{"compound": "CoFeNi2", "space_group": "I4/mmm, tetragonal", "method": "PBEsol+SOC", "magnetic moment [μB/atom]": 1.40}
{"compound": "V3GeO8", "space_group": "Immm", "method": "PBEsol", "magnetic moment [μB/atom]": 0.25}